Within GGA-PBEsol, a neutral vacant magnesium site (Va_{Mg}) (site 2 of 2) in magnesium cadmium zinc telluride (Mg2Cd3ZnTe6) (space group Cm, No. 8) (36-atom cell, from the pure elements) is found to have a ΔEf of 3.50 eV.